First-principles data

Within WC, the (1 0 0) face of tetragonal AgPd$_{2}$Sr$_{2}$ (#127) (18.5 Å slab) is found to have a work function of 1.6 eV.
Within DFT-r2SCAN, the (100) surface of phi-AgIn2 (I4/mcm) (6.8 Å film) is found to have a work function of 4.2 eV.
The (110) surface of NbRu5Al4 (P4/mmm) (6.4 Å film) was studied in DFT-PBEsol, where its work function equals 4.8 eV.
A (010) film of Cu2SnS3 (about 11 Å thick (on the ordered crystal's own axes), with Te for the outermost S) was studied in rev-vdW-DF2, where its work function equals 4.1 eV.
The (110) surface of La2ZnIn (P4/mmm) (13.3 Å film) was studied in DFT-HSE06, where its work function equals 3.2 eV.
The (11$\bar{2}$0) face of rhombohedral Ge$_{2}$Ru$_{3}$V$_{2}$ (#160) (6.2 Å slab) was studied in r2SCAN+SOC, where its work function equals 4.6 eV.
Within r2SCAN+rVV10, the (001) surface of HfFeGe (P4/nmm) (18.7 Å film) is found to have a work function of 3.6 eV.
Within optB86b-vdW, the (1 1 0) face of L10 IrTa (10.1 Å slab) is found to have a work function of 4.8 eV.